Computed values

ScGaO3 (space group C2/m, no. 12), -3% [100] uniaxial strain; PET-OMat-S+D3(BJ) (machine-learned potential); strain-induced change in total energy: 5.029 meV atom⁻¹; uniaxial stress (tension positive): -4.435 GPa
beta-Sn3N4; DFT-PBEsol; polycrystalline shear modulus in the Voigt-Reuss-Hill approximation: 31.33 GPa; isotropic Young's modulus in the Voigt–Reuss–Hill (VRH) scheme: 86.17 GPa; elastic stiffness constant C11: 142.9 GPa; elastic stiffness constant C12: 108.8 GPa; elastic stiffness constant C13: 71.50 GPa; elastic stiffness constant C33: 257.1 GPa [expt.: Sn3N4 (γ, spinel, Fd-3m): shear modulus 64 GPa (nanoindentation)]
Pd3NiSi8 (space group Pmmm); LDA (VWN); average DOS within approximately ±0.4 eV of the Fermi level: 0.326 states/eV per atom
Na2FeO3 (space group Cmc21, no. 36), +0.5% biaxial strain parallel to (001); revTPSS; net spin moment: 0.00 Bohr magnetons per atom
HfSSe (space group P3m1, no. 156); GW (G₀W₀@PBE); calculated band-gap energy: 1.27 eV
TiSnS4 (space group P-3m1), +2.4% biaxial strain in the (0001) plane; PBE+D3(BJ); minimum optical phonon frequency ω_min at the Γ point (imaginary modes negative): 27.46 1/cm
zinc-blende InP (space group F-43m); PBE0; calculated band-gap energy: 1.81 eV [expt.: band gap 1.42 eV (zincblende, direct)]
In3Ag5O4 (space group Cm, no. 8), at p = 10 GPa; PET-OMAD-S (machine-learned potential); V/N: 15.7 A^3/atom
hcp Au (space group P63/mmc, no. 194), (11-20) plane strained biaxially by +1.6%, remaining dimensions unchanged; PBEsol+SOC; mean carrier speed at the Fermi energy: 11.23 10⁵ m/s
AgBiNb4O12 (space group P-1, no. 2); DFT-PBE; formation energy: -2.27 eV atom⁻¹
ordered W0.5Mo0.5Te2 (space group P-6m2, no. 187), +3% biaxial strain parallel to (0001); GW (G₀W₀@PBE); calculated band-gap energy: 0.80 eV
Ti2Pt2SSe7 (space group P3m1, no. 156); GFN1-xTB (tight binding) (remark: doubtful: it relaxed to a cell whose proportions differ from the given one's by over 8%); V/N: 18.6 A^3/atom
Ca3GeS (space group Imma), -3% uniaxial strain along [010]; DFT (r2SCAN); maximum distance from Ca to its first-shell neighbors: 2.911 angstrom; mean transverse normal strain: 0.627 %
GeS, sheet, +2.4% biaxial strain in its plane; DFT-PBE (remark: doubtful: it relaxed to a cell whose proportions differ from the given one's by over 8%); me*: 0.34 m₀
AuPd4In3 (space group P-6m2, no. 187); PET-OMat-S (machine-learned potential); V/N: 19.4 A^3/atom
MoRuN2 (space group P-3m1, no. 164); DFT-PBEsol (remark: doubtful: it includes the strain energy of another functional's geometry); energy per atom referenced to the Cmc21 atomic arrangement: 25.64 meV atom⁻¹